First-principles data

RbZn4As3 [P4/mmm], neutral F interstitial, 32-atom cell, from the pure elements by r²SCAN → formation enthalpy -2.59 eV
HgSbTeI [Cm], Al substitutional on Hg, site fraction 1/6 by GGA-PBEsol (remark: doubtful: it relaxed to a cell whose proportions differ from the given one's by over 8%) → substitution energy E_sub 0.31 eV
PtNi3Al4 [I4/mmm] by r²SCAN → ΔE_f -0.76 eV per atom
Pt3PdSe8, neutral Pd vacancy defect in a sheet, supercell size: 48 atoms, reference: pure elements by MS1 (remark: doubtful: it includes the strain energy of another functional's geometry) → formation enthalpy 3.22 eV
ScHfRhZn [F-43m] by r2SCAN-L → electronic density of states near the Fermi level (within about 0.4 eV) 0.669 states/eV per atom
HfP2O6ClF [P3m1] by SCAN+rVV10 → volume per atom 15.4 Å^3/atom
Mg5CdHg2Se8 [Cm] by WC (remark: doubtful: it includes the strain energy of another functional's geometry) → ΔE_f -0.93 eV per atom
CuInSn [F-43m], (110) surface plane, 8.9 Å thick by GGA-PBEsol → E_surf 0.68 J m⁻²
chalcopyrite cadmium germanium diphosphide, Na substitutional on Cd, site fraction 1/10 by GGA-PBEsol → substitution energy E_sub 1.02 eV
FeIr2Ni [I-4m2], (100) surface plane, 5.5 Å thick by HSE (remark: doubtful: it includes the strain energy of another functional's geometry) → E_surf 2.50 J m⁻²
K4Si2AsP3 [Cm] by MACE-MPA-0+D3(BJ) (machine-learned potential) → volume per atom 26.7 Å^3/atom
Fr2MnCl4 [I4/mmm], neutral Cl vacancy defect (next to 1 Mn), 28-atom simulation cell by GGA-PBEsol (remark: doubtful) → cell spin magnetic moment 0.044 Bohr magnetons, largest atomic spin magnetic moment 4.230 Bohr magnetons
Ga3BNAs3 [Cm], (010) surface plane, 5.5 Å thick by GGA-PBEsol (remark: doubtful: the gap is so narrow that the bands may be crossed or inverted) → computed band gap 0.10 eV
IrPdSi2 [P2_1/m] by PET-OMat-S (machine-learned potential) → Voigt–Reuss–Hill shear modulus 73.35 GPa, Young's modulus (Voigt–Reuss–Hill average) 192.9 GPa, Poisson's ratio (Voigt–Reuss–Hill average) 0.315, isotropic aggregate V_P 5.238 km/s, v_t (polycrystal) 2.722 km/s, Debye temperature (elastic) 368.7 K
VNbO4 [C2/m] by HSE → volume per atom 12.7 Å^3/atom
AgMnBr3 [C2/m], (010) surface plane, 12.2 Å thick by HISS → net magnetic moment μ 1.00 μB/atom
AcTlSe2 [R-3m], (11-20) surface plane, 13.5 Å thick by BEEF-vdW → E_vac − E_VBM 4.48 eV
Ta5Mo4 [P-3m1], Nb substituting for Ta (site 3 of 3), 1 in 20 by r²SCAN → electronic density of states near the Fermi level (within about 0.4 eV) 0.786 states/eV per atom
K2TlAsCl6 [R3], Sr substitutional on K (site 1 of 2), site fraction 1/6 by LDA → computed largest energy gap near the Fermi level 1.928 eV, computed electronic gap between occupied and empty levels 0.000 eV
In3GaP2Sb2 [P3m1] by LDA (remark: doubtful: it includes the strain energy of another functional's geometry) → ΔE_f -0.12 eV per atom
Sr2MgAl7 [P-4m2], Ge substitutional on Al (site 3 of 5), site fraction 1/28 by r²SCAN → electronic density of states near the Fermi level (within about 0.4 eV) 0.241 states/eV per atom
V5FeC2 [Pmn2_1] by r²SCAN → crystal density 6.609 g/cm³, mean nearest-neighbor separation 2.067 Å, a-axis lattice constant 6.648 Å, b-axis lattice constant 5.314 Å, lattice constant c 4.759 Å, mean V–neighbor distance (2 nearest neighbors) 2.118 Å
Ti8CoIr7Rh8 [P2] by GGA-PBEsol → crystal density 12.87 g/cm³, mean nearest-neighbor separation 2.622 Å, a-axis lattice constant 5.325 Å, b-axis lattice constant 7.695 Å, lattice constant c 8.514 Å, angle β between the conventional lattice vectors a and c 105.1 deg
In5ScN6 [Pmm2] by r²SCAN → computed band gap 0.56 eV